Simulation summary

r2SCAN+U and HSE06 predicts that the manganese indium hafnium oxide MnIn2HfO6 in R3, No. 146 has a C11 of 285 GPa, a C12 of 154 GPa, a C13 of 113 GPa, a C33 of 221 GPa, a C44 of 57.6 GPa and a C14 of 11.9 GPa.